Simulation summary

## cubic YCo [Pm-3m, cubic]
r2SCAN meta-GGA results
heat of formation: -0.09 eV per atom

## Cr2S2BrCl [Pmm2]
r2SCAN+rVV10 results
heat of formation: -1.18 eV per atom

## Sc3ZrO [Cm]
r2SCAN meta-GGA results
heat of formation: -1.26 eV per atom

## monoclinic AgCu2TeS [P21/m, monoclinic]
r2SCAN meta-GGA results
heat of formation: -0.12 eV per atom

## tetragonal HfGeVO6 [P42nm, tetragonal]
r2SCAN+U results
heat of formation: -2.70 eV per atom

## AlAsS3 [C2/m]
r2SCAN+rVV10 results
heat of formation: -0.67 eV per atom

## orthorhombic TaIrB [Pmma, orthorhombic]
r2SCAN meta-GGA results
heat of formation: -0.68 eV per atom

## monoclinic Sr2CaRuO6 [P21/c, monoclinic]
r2SCAN meta-GGA results
heat of formation: -2.41 eV per atom

## hexagonal Hf6VBi2 [P-62m, hexagonal]
r2SCAN meta-GGA results
heat of formation: -0.15 eV per atom

## monoclinic C15H15CuNO5 [P21, monoclinic]
r2SCAN+rVV10 results
heat of formation: -0.31 eV per atom

## hexagonal HfRh6SiP3 [P-6, hexagonal]
r2SCAN meta-GGA results
heat of formation: -0.92 eV per atom

## Zr3PdPt2In3 [P-62m]
r2SCAN meta-GGA results
heat of formation: -0.86 eV per atom

## RhTa3S6 [P6322]
r2SCAN meta-GGA results
heat of formation: -1.14 eV per atom

## monoclinic MgAgAu4 [C2/m, monoclinic]
r2SCAN meta-GGA results
heat of formation: -0.26 eV per atom

## PdAuBr4 [P-1]
r2SCAN+rVV10 results
heat of formation: -0.23 eV per atom

## cubic Ba2CmTiO6 [Fm-3m, cubic]
r2SCAN meta-GGA results
heat of formation: -3.19 eV per atom

## orthorhombic LaHf2Sn [Cmcm, orthorhombic]
r2SCAN meta-GGA results
heat of formation: -0.50 eV per atom

## CsNpNbO6 [Imma]
r2SCAN meta-GGA results
heat of formation: -2.89 eV per atom

## monoclinic Ba6SeS3Br2 [C2/m, monoclinic]
r2SCAN+rVV10 results
heat of formation: -2.29 eV per atom

## RbSrNpBr6 [P-31c]
r2SCAN+U results
heat of formation: -2.12 eV per atom

## orthorhombic C12H17ClN3O6 [Fdd2, orthorhombic]
r2SCAN+rVV10 results
heat of formation: -0.13 eV per atom

## tetragonal Ta2RuSi2 [P4/mbm, tetragonal]
r2SCAN meta-GGA results
heat of formation: -0.60 eV per atom

## tetragonal HfFe4B2 [P42/mnm, tetragonal]
r2SCAN meta-GGA results
heat of formation: -0.31 eV per atom

## orthorhombic LaYCu4 [Immm, orthorhombic]
r2SCAN meta-GGA results
heat of formation: -0.21 eV per atom